Simulation summary

crystal, case, method, remark, enthalpy at 298 K relative to the separated reactants [kJ/mol]
product complex of the vapor-phase ligand redistribution AlF₃ + AlH₃ → AlHF₂ + AlH₂F, singlet spin state, ωB97M-V//ωB97X-D3(BJ), not checked against measurements, -208.8